Simulation summary

Q: What does DFT-PBEsol give for Pd11SiIn4 (space group Cm) (close pair) (remark: doubtful: the reference from which the result counts may be unsound)?
A: The pairwise interaction energy ΔE_int (positive = repulsive) is -0.884 eV.

Task: estimate the DFT-HSE06 result for the (100) surface plane of Zr2Si (zirconium silicide) (space group I4/mmm, #139) (film 5.8 angstroms in thickness).
Answer: calculated energy gap 0.00 eV
As measured, bulk Zr2Si (tetragonal, I4/mcm) has a band gap of 0 eV (metallic, no gap).